First-principles data

PBEsol ΔSCF on HSE06 geometries run on HfO2 on GaN(0001), Hf atom (bonded to 4 O at 2.04 to 2.15 Å and 2 N at 2.37 to 2.41 Å; 3.1 Å from the defect's centre; 0.9 Å into the amorphous HfO2 from the interface at the N face (000-1) of GaN) at an N dangling bond (backed by three Ga) (charge 0; spin moment 1 μB; 1.2 Å into the GaN from the interface at the N face (000-1) of GaN) in a stack (remark: atoms' shifts narrowly missed their lab check; one small model of the interface; the frozen core made Hf's shifts 21% too large in test molecules) finished: initial-state Hf 4f CLS vs. the mean line of the defect-free a-HfO2 interior = 0.28 eV, Hf 4f final-state shift, referenced to the mean peak position in the interior of the pristine amorphous HfO2 = -0.20 eV